First-principles data

| Compound | Space group | System | Method | Result |
|---|---|---|---|---|
| orthorhombic Cr₂ZrTiN₄ | Pmm2, no. 25 | +1.5% uniaxial strain parallel to [010] | PBEsol | DOS near E_F (about ±0.2 eV) 0.273 states/eV per atom; spin polarisation near the Fermi level -47.56 %; highest spin moment of any atom 2.282 Bohr magnetons; energy difference ΔE with respect to the unstrained lattice 3.201 meV per atom; longitudinal stress in uniaxial tension (+) or compression (−) 7.165 GPa |
| tetragonal K₂Ag₂SeTe | P4mm, no. 99 | +2.4% uniaxial strain parallel to [001] | PBEsol | lowest zone-center optical phonon frequency (negative if imaginary) 22.14 cm^-1 |
| orthorhombic TaMo | Cmmm, no. 65 | constrained to the WMo lattice | r2SCAN | DOS near E_F (about ±0.2 eV) 0.643 states/eV per atom; ⟨v_F⟩ 7.192 10⁵ m/s |
| hexagonal Hf₃C₂ | P6₃/mmc, no. 194 | at 3 GPa | PBEsol | V/N 14.6 Å^3/atom |